Crystal; Symmetry; Method; Net moment [μB per atom]
hexagonal BeWO4; P63mc; hybrid DFT (HSE06); 0.00